InGaZnO4 (R3m, rhombohedral) (+4.5% shear deformation between [0001] and [11-20]) was studied in r2SCAN, where its strain energy per atom equals 4.794 meV per atom and its shear stress τ equals 2.864 GPa.
Within BLYP, Pd2In3 (P-3m1, trigonal) (under uniaxial strain of +2.4% in the [0001] direction, other dimensions fixed) (remark: doubtful) is found to have a strain energy per atom of 4.104 meV per atom.